Computed values

KBaBiO4 (I4mm) | r2SCAN+rVV10 | density: 6.30 g/cm^3 | signed distance to the hull of all other phases (positive above): -22 meV/atom | cohesive energy per atom: 4.34 eV per atom